DFT results

Formula & Space group & Case & Method & Remark & Result \\
\hline
calcium metagermanate perovskite & Pnma & palladium substitutional on calcium (Pd(Ca)), 1 in 8 & TASK & - & net spin moment of the cell 2 μB; largest spin moment on one atom 1.413 μB \\
wolframite-type ScTaO4 & P2/c & In substituting for Ta, 1 in 8 & r2SCAN+rVV10 & - & net spin moment of the cell 2 μB; largest spin moment on one atom 0.743 μB \\
CdHgC4N4S4 & P1 & neutral N vacancy, 28-atom cell & PBEsol & doubtful: it relaxed to a cell whose proportions differ from the given one's by over 8% & net spin moment of the cell 1 μB; largest spin moment on one atom 0.240 μB \\
Cu2InAlTe4 & I-4 & Ge substituting for In, 1 in 5 & TM & doubtful: the k-mesh, or the interpolation on it, may be too coarse & net spin moment of the cell 0.248 μB; largest spin moment on one atom 0.025 μB \\
Cd25Fe2S27 & Imm2 & close pair & HSE06 & - & net spin moment of the cell 8 μB; largest spin moment on one atom 3.579 μB \\
Fe3Pd13 & Amm2 & Ag substituting for Pd (site 3 of 7), 1 in 26 & r²SCAN & doubtful & net spin moment of the cell 27.86 μB \\
ordered Zr₀.₅Ti₀.₅O₂ & P2/c & yttrium substitutional on zirconium (Y(Zr)), 1 in 4 & r²SCAN & - & net spin moment of the cell 0.999 μB; largest spin moment on one atom 0.110 μB \\
Li₂MgCoF₆ & R3 & neutral missing lithium atom (V(Li)) (3-fold site), 40-atom cell & LDA+U & - & net spin moment of the cell 13 μB; largest spin moment on one atom 2.914 μB \\
BaMgTe₂O₇ & Ama2 & arsenic substitutional on oxygen (As(O)) (site 1 of 5), 1 in 28 & PBEsol & - & net spin moment of the cell 1 μB; largest spin moment on one atom 0.415 μB \\
Mg₂SiO₄ (dimagnesium silicate) & Fd-3m & iridium substitutional on magnesium (Ir(Mg)), 1 in 8 & mTASK & - & net spin moment of the cell 0.996 μB; largest spin moment on one atom 0.809 μB \\
beta-YDS & C2/m & chromium substitutional on silicon (Cr(Si)), 16.7% Cr & r2SCAN+rVV10 & - & net spin moment of the cell 2 μB; largest spin moment on one atom 1.468 μB \\
ordered CuAlS₀.₅Se₁.₅ & C2 & cobalt substitutional on copper (Co(Cu)), 8.33% Co & r²SCAN & - & net spin moment of the cell 2 μB; largest spin moment on one atom 1.798 μB \\
YScO₄ & Cm & titanium substitutional on yttrium (Ti(Y)), 25% Ti & r²SCAN & - & net spin moment of the cell 1 μB; largest spin moment on one atom 0.232 μB \\
ordered In₀.₅Ga₀.₅N & R3m & carbon substitutional on nitrogen (C(N)) (next to 1 Ga and 3 In), 1 in 14 & PBEsol & doubtful: the moment doesn't fit the electron count, so bands are partly filled on this k-mesh & net spin moment of the cell 0.849 μB; largest spin moment on one atom 0.203 μB \\
alpha-phosphorus(V) nitride & C2/c & silicon substitutional on nitrogen (Si(N)) (site 3 of 3), 1 in 30 & PBEsol & - & net spin moment of the cell 1 μB; largest spin moment on one atom 0.251 μB \\
Ta₂VO₆ & P4₂/mnm & titanium substitutional on vanadium (Ti(V)), 1 in 4 & r²SCAN & not the ground state & net spin moment of the cell 10.92 μB; largest spin moment on one atom 2.218 μB \\